Calculated properties

α-TeO2 (P41212), interstitial Pd, with the pure elements as reservoirs by r2SCAN with HSE06 band edges (remark: a lower state may be missing; not checked against measurements) → formation energy (E$_F$ = E$_g$/2) 2.40 eV, thermodynamically stable charge state at E$_F$ = E$_{VBM}$ + E$_g$/2 1 e
monoclinic BiSbTe$_3$ (P2/m), point defect Mo$_{\mathrm{Bi}}$, an ordered alloy, with the pure elements as reservoirs by DFT-HSE06 (remark: an unsure finite-size correction; a hybrid suits this metal reservoir poorly; not checked against measurements) → formation energy (E$_F$ = E$_g$/2) 0.45 eV, thermodynamically stable charge state at E$_F$ = E$_{VBM}$ + E$_g$/2 0.00 e, defect formation energy ΔH$_D$,q (q = 0, E$_F$ = E$_V$) 0.45 eV
rhombohedral Bi$_3$SbTe$_6$ (R$\bar{3}$m), point defect W$_{\mathrm{i}}$, an ordered alloy, with the pure elements as reservoirs by r2SCAN+rVV10 with HSE06 band edges (remark: a lower state may be missing; not checked against measurements) → formation energy (E$_F$ = E$_g$/2) 2.90 eV, thermodynamically stable charge state at E$_F$ = E$_{VBM}$ + E$_g$/2 2 e
cubic ordered Ga$_{0.75}$Al$_{0.25}$P (P$\bar{4}$3m), point defect Zn$_{\mathrm{Ga}}$, an ordered alloy, with the pure elements as reservoirs by DFT-HSE06 (remark: not checked against measurements) → formation energy (E$_F$ = E$_g$/2) 0.46 eV, thermodynamically stable charge state at E$_F$ = E$_{VBM}$ + E$_g$/2 -1 e, defect formation energy ΔH$_D$,q (q = -1, E$_F$ = E$_V$) 1.61 eV
ZrSiO4 (I41/amd), interstitial Au, with the pure elements as reservoirs by rev-vdW-DF2 with HSE06 band edges (remark: a lower state may be missing; not checked against measurements) → formation energy (E$_F$ = E$_g$/2) 6.29 eV, thermodynamically stable charge state at E$_F$ = E$_{VBM}$ + E$_g$/2 1 e
tetragonal ordered Mg$_{0.5}$Zn$_{0.5}$Se (P$\bar{4}$m2), point defect Ru$_{\mathrm{Zn}}$, an ordered alloy, with the pure elements as reservoirs by DFT-HSE06 (remark: a hybrid suits this metal reservoir poorly; not checked against measurements) → formation energy (E$_F$ = E$_g$/2) 2.80 eV, thermodynamically stable charge state at E$_F$ = E$_{VBM}$ + E$_g$/2 0.00 e, defect formation energy ΔH$_D$,q (q = +2, E$_F$ = E$_V$) 1.44 eV, defect formation energy ΔH$_D$,q (q = +1, E$_F$ = E$_V$) 1.88 eV, defect formation energy ΔH$_D$,q (q = 0, E$_F$ = E$_V$) 2.80 eV, defect formation energy ΔH$_D$,q (q = -1, E$_F$ = E$_V$) 5.08 eV
rhombohedral LaAlO3 (R-3c), Sr on La's site, with the pure elements as reservoirs by r2SCAN with HSE06 band edges (remark: not checked against measurements) → formation energy (E$_F$ = E$_g$/2) 1.93 eV, thermodynamically stable charge state at E$_F$ = E$_{VBM}$ + E$_g$/2 -1 e
monoclinic yttrium aluminum nitride (YAl$_3$N$_4$) (Cm), point defect Nb$_{\mathrm{Al}}$, an ordered alloy, on the 2a site with 4 N neighbours at a mean 1.95 Å, with the pure elements as reservoirs by r2SCAN with HSE06 band edges (remark: not checked against measurements) → formation energy (E$_F$ = E$_g$/2) 0.53 eV, thermodynamically stable charge state at E$_F$ = E$_{VBM}$ + E$_g$/2 2 e
monoclinic ordered Ga$_{0.125}$Al$_{0.875}$N (Cm), point defect Pd$_{\mathrm{i}}$, an ordered alloy, with the pure elements as reservoirs by r2SCAN with HSE06 band edges (remark: a lower state may be missing; not converged with the cell's size; not checked against measurements) → formation energy (E$_F$ = E$_g$/2) 7.08 eV, thermodynamically stable charge state at E$_F$ = E$_{VBM}$ + E$_g$/2 0.00 e
luzonite Ga$_{0.75}$Al$_{0.25}$As, point defect Sb$_{\mathrm{As}}$, an ordered alloy, with the pure elements as reservoirs by DFT-HSE06 (remark: not checked against measurements) → formation energy (E$_F$ = E$_g$/2) 0.74 eV, thermodynamically stable charge state at E$_F$ = E$_{VBM}$ + E$_g$/2 0.00 e, defect formation energy ΔH$_D$,q (q = 0, E$_F$ = E$_V$) 0.74 eV
Ga7AlAs8 (F-43m), Bi on As's site, an ordered alloy, on the 16e site with 4 Ga neighbours at a mean 2.46 Å, with the pure elements as reservoirs by r2SCAN with HSE06 band edges (remark: not checked against measurements) → formation energy (E$_F$ = E$_g$/2) 1.34 eV, thermodynamically stable charge state at E$_F$ = E$_{VBM}$ + E$_g$/2 0.00 e
InAlP2 (P-4m2), Na on Al's site, with the pure elements as reservoirs by rev-vdW-DF2 with HSE06 band edges (remark: not checked against measurements) → formation energy (E$_F$ = E$_g$/2) 2.39 eV, thermodynamically stable charge state at E$_F$ = E$_{VBM}$ + E$_g$/2 -2 e
Al7BN8 (Cm), Li on Al's site, an ordered alloy, on the 4b site with 4 N neighbours at a mean 1.90 Å, with the pure elements as reservoirs by rev-vdW-DF2 with HSE06 band edges (remark: a lower state may be missing; not checked against measurements) → formation energy (E$_F$ = E$_g$/2) 3.28 eV, thermodynamically stable charge state at E$_F$ = E$_{VBM}$ + E$_g$/2 -2 e
2H-MoSe2 (P63/mmc), Fe on Mo's site, with the pure elements as reservoirs by r2SCAN+rVV10 with HSE06 band edges (remark: not checked against measurements) → formation energy (E$_F$ = E$_g$/2) 2.94 eV, thermodynamically stable charge state at E$_F$ = E$_{VBM}$ + E$_g$/2 0.00 e
cubic zinc sulfide, point defect W$_{\mathrm{Zn}}$, with the pure elements as reservoirs by DFT-HSE06 (remark: a hybrid suits this metal reservoir poorly; not checked against measurements) → formation energy (E$_F$ = E$_g$/2) 4.13 eV, thermodynamically stable charge state at E$_F$ = E$_{VBM}$ + E$_g$/2 1 e, defect formation energy ΔH$_D$,q (q = +2, E$_F$ = E$_V$) 0.93 eV, defect formation energy ΔH$_D$,q (q = +1, E$_F$ = E$_V$) 2.45 eV, defect formation energy ΔH$_D$,q (q = 0, E$_F$ = E$_V$) 4.85 eV, defect formation energy ΔH$_D$,q (q = -1, E$_F$ = E$_V$) 8.11 eV
cubic ordered Ga$_{0.25}$Al$_{0.75}$P (P$\bar{4}$3m), point defect Si$_{\mathrm{P}}$, an ordered alloy, with the pure elements as reservoirs by DFT-HSE06 (remark: not checked against measurements) → formation energy (E$_F$ = E$_g$/2) 2.40 eV, thermodynamically stable charge state at E$_F$ = E$_{VBM}$ + E$_g$/2 -1 e, defect formation energy ΔH$_D$,q (q = +1, E$_F$ = E$_V$) 2.74 eV, defect formation energy ΔH$_D$,q (q = 0, E$_F$ = E$_V$) 2.91 eV, defect formation energy ΔH$_D$,q (q = -1, E$_F$ = E$_V$) 3.56 eV
cubic ordered ZnSe$_{0.25}$S$_{0.75}$ (P$\bar{4}$3m), point defect O$_{\mathrm{i}}$, an ordered alloy, with the pure elements as reservoirs by r2SCAN with HSE06 band edges (remark: a lower state may be missing; not checked against measurements) → formation energy (E$_F$ = E$_g$/2) 0.12 eV, thermodynamically stable charge state at E$_F$ = E$_{VBM}$ + E$_g$/2 0.00 e
tetragonal hafnium silicate (I4$_1$/amd), point defect Cu$_{\mathrm{Si}}$, with the pure elements as reservoirs by rev-vdW-DF2 with HSE06 band edges (remark: not checked against measurements) → formation energy (E$_F$ = E$_g$/2) 8.10 eV, thermodynamically stable charge state at E$_F$ = E$_{VBM}$ + E$_g$/2 -2 e
Dy2O3 (Ia-3), Ru on Dy's site, on the 8a site with 6 O neighbours at a mean 2.28 Å, with the pure elements as reservoirs by DFT-HSE06 (remark: a hybrid suits this metal reservoir poorly; the guest's 4f shell is frozen; not checked against measurements) → formation energy (E$_F$ = E$_g$/2) 7.26 eV, thermodynamically stable charge state at E$_F$ = E$_{VBM}$ + E$_g$/2 1 e, defect formation energy ΔH$_D$,q (q = +2, E$_F$ = E$_V$) 2.68 eV, defect formation energy ΔH$_D$,q (q = +1, E$_F$ = E$_V$) 4.53 eV, defect formation energy ΔH$_D$,q (q = 0, E$_F$ = E$_V$) 7.43 eV, defect formation energy ΔH$_D$,q (q = -1, E$_F$ = E$_V$) 11.35 eV
cubic ordered In$_{0.25}$Al$_{0.75}$P (P$\bar{4}$3m), point defect Zr$_{\mathrm{Al}}$, an ordered alloy, with the pure elements as reservoirs by r2SCAN with HSE06 band edges (remark: not checked against measurements) → formation energy (E$_F$ = E$_g$/2) 0.46 eV, thermodynamically stable charge state at E$_F$ = E$_{VBM}$ + E$_g$/2 1 e
monoclinic As2Se3 (P21/c), interstitial Li, with the pure elements as reservoirs by r2SCAN+rVV10 with HSE06 band edges (remark: a lower state may be missing; not checked against measurements) → formation energy (E$_F$ = E$_g$/2) -1.68 eV, thermodynamically stable charge state at E$_F$ = E$_{VBM}$ + E$_g$/2 1 e
orthorhombic silicon carbodiimide nitride (Aea2), point defect Pt$_{\mathrm{C}}$, with the pure elements as reservoirs by DFT-HSE06 (remark: a hybrid suits this metal reservoir poorly; not checked against measurements) → formation energy (E$_F$ = E$_g$/2) 4.93 eV, thermodynamically stable charge state at E$_F$ = E$_{VBM}$ + E$_g$/2 0.00 e, defect formation energy ΔH$_D$,q (q = +1, E$_F$ = E$_V$) 4.55 eV, defect formation energy ΔH$_D$,q (q = 0, E$_F$ = E$_V$) 4.93 eV, defect formation energy ΔH$_D$,q (q = -1, E$_F$ = E$_V$) 8.02 eV, defect formation energy ΔH$_D$,q (q = -2, E$_F$ = E$_V$) 11.89 eV
cubic ordered In$_{0.25}$Al$_{0.75}$As (P$\bar{4}$3m), point defect Na$_{\mathrm{Al}}$, an ordered alloy, with the pure elements as reservoirs by r2SCAN with HSE06 band edges (remark: not checked against measurements) → formation energy (E$_F$ = E$_g$/2) 2.02 eV, thermodynamically stable charge state at E$_F$ = E$_{VBM}$ + E$_g$/2 -2 e
cubic ordered In$_{0.75}$Al$_{0.25}$As (P$\bar{4}$3m), point defect Ir$_{\mathrm{In}}$, an ordered alloy, with the pure elements as reservoirs by rev-vdW-DF2 with HSE06 band edges (remark: not checked against measurements) → formation energy (E$_F$ = E$_g$/2) 1.93 eV, thermodynamically stable charge state at E$_F$ = E$_{VBM}$ + E$_g$/2 1 e